{"formula": "MnW3B8", "sg": "Pm", "xc": "PBEsol+DMFT", "largest local d moment surviving at long times in the paramagnet [μB]": 1.189, "highest instantaneous on-site magnetic moment of the d electrons [μB]": 2.302, "quasiparticle mass enhancement": 1.688}
{"formula": "delafossite PdCoO2", "sg": "R-3m", "case": "Ga_Pd, 1 out of 7", "xc": "PBEsol+DMFT", "largest local d moment surviving at long times in the paramagnet [μB]": 0.090, "highest instantaneous on-site magnetic moment of the d electrons [μB]": 1.020}
{"formula": "In2FeRuGa2", "sg": "Amm2", "xc": "PBEsol+DMFT", "largest local d moment surviving at long times in the paramagnet [μB]": 0.976, "highest instantaneous on-site magnetic moment of the d electrons [μB]": 1.939, "quasiparticle mass enhancement": 2.079}
{"formula": "Ca2RuCuO6", "sg": "R3", "xc": "PBEsol+DMFT", "largest local d moment surviving at long times in the paramagnet [μB]": 1.398, "highest instantaneous on-site magnetic moment of the d electrons [μB]": 2.128, "quasiparticle mass enhancement": 2.609}